Computed values

At the PBEsol, with the gap widened to HSE06's level, LiTaIrGa (space group F-43m) (carriers: electrons) shows an electronic dielectric constant with a scissor shift to the HSE06 band gap of 16.7 and an ε_static (Eg widened to the HSE06 value) of 28.3.
At the PBEsol, with the gap widened to HSE06's level, InAl4Sb5 (space group I-4, #82) (carriers: holes) shows an electronic dielectric constant with a scissor shift to the HSE06 band gap of 10.8 and an ε_static (Eg widened to the HSE06 value) of 12.3.